DFT results

With HSE06@PBE, we obtain for a (11-20) slab of ordered Ba0.5Sr0.5F2 in R-3m (8.6 Å thick film) an electron affinity of 0.79 eV. With PBE, we obtain for a (001) slab of NbPS in Immm (18.0 Å thick film) a work function of 5.09 eV.